DFT results

Crystal	Symmetry	Case	Theory	Result
SrAuP	Immm	-	optB88-vdW	N(E) within ~0.2 eV of E$_{F}$ 0.074 states/eV per atom
Hf$_{4}$TaN$_{4}$	I4/m, tetragonal	(1 0 1) surface plane, t$_{film}$ = 11.4 Å	GGA-PBEsol	N(E) within ~0.2 eV of E$_{F}$ 0.502 states/eV per atom
CoPdSb$_{2}$	P$\bar{3}$m1, trigonal	(10$\bar{1}$0) surface plane, t$_{film}$ = 10.3 Å	r²SCAN	N(E) within ~0.2 eV of E$_{F}$ 0.493 states/eV per atom
Ni$_{7}$Cu$_{2}$	P$\bar{6}$2m, hexagonal	(10$\bar{1}$0) surface plane, t$_{film}$ = 5.9 Å	HSE	N(E) within ~0.2 eV of E$_{F}$ 0.287 states/eV per atom; spin polarization near the Fermi level -11.44 %; largest local magnetic moment (spin contribution) 0.978 μ_B
Ti$_{2}$IrGe$_{2}$	P4/mnc, tetragonal	(1 0 1) surface plane, t$_{film}$ = 9.6 Å	TASK	N(E) within ~0.2 eV of E$_{F}$ 0.525 states/eV per atom
Sr2NiGe	R3m	(11-20) surface, 10.5 Å film	LDA	N(E) within ~0.2 eV of E$_{F}$ 0.918 states/eV per atom
V2NbTa2C5	I4/mmm	(110) surface, 6.5 Å film	r²SCAN	N(E) within ~0.2 eV of E$_{F}$ 0.459 states/eV per atom
ScAgZnAl	F$\bar{4}$3m, cubic	(1 1 0) surface plane, t$_{film}$ = 9.1 Å	rVV10	N(E) within ~0.2 eV of E$_{F}$ 0.504 states/eV per atom
LaScPd$_{2}$Ga$_{2}$	P$\bar{3}$m1, trigonal	(10$\bar{1}$0) surface plane, t$_{film}$ = 15.4 Å	BLYP	N(E) within ~0.2 eV of E$_{F}$ 0.844 states/eV per atom
Pd2P	Fm-3m	(111) surface, 9.8 Å film	r²SCAN	N(E) within ~0.2 eV of E$_{F}$ 0.540 states/eV per atom
CoAuIn$_{3}$	P3m1, trigonal	(11$\bar{2}$0) surface plane, t$_{film}$ = 4.5 Å	GGA-PBEsol	N(E) within ~0.2 eV of E$_{F}$ 0.805 states/eV per atom
Ta$_{2}$Rh$_{2}$In	I4/mmm, tetragonal	(0 0 1) surface plane, t$_{film}$ = 8.4 Å	r²SCAN	N(E) within ~0.2 eV of E$_{F}$ 1.041 states/eV per atom